Task: estimate the HISS result for the (11-20) surface of Ca2NCl (P63/mmc) (5.4 Å film).
Answer: electron affinity 1.8 eV

Q: What does HSE06 give for As2SbSn4 (I-42m, No. 121)?
A: The electronic DOS in a window of about ±0.4 eV centered on the Fermi energy is 0.284 states/eV per atom.